| crystal | space group | method | result |
|---|---|---|---|
| In2Au2SrBa | No. 164 | r²SCAN | nearest-neighbour bond length d(Au–In) 2.82 Å; nearest-neighbour bond length d(Sr–Au) 3.39 Å; nearest-neighbour bond length d(Ba–In) 3.65 Å |
| Ga2Sc4O | No. 139 | r²SCAN | principal EFG component V_zz at the Ga site -2.37 ×10²¹ V/m²; Ga quadrupolar asymmetry parameter η_Q 0.00; Ga quadrupolar coupling magnitude 9.79 MHz; highest nuclear quadrupole resonance frequency of gallium 4.89 MHz; principal EFG component V_zz at the O site 3.71 ×10²¹ V/m²; O quadrupolar asymmetry parameter η_Q 0.00 |
| Ba7Au5 | C2/m | r²SCAN | average volume per atom 40.7 Å^3/atom |
| barium orthogermanate (Ba2GeO4) | No. 33 | r²SCAN | mean Bader basin volume V_Bader of Ba 23.9 Å^3; mean Bader basin volume V_Bader of Ge 7.8 Å^3; mean Bader basin volume V_Bader of O 15.9 Å^3 |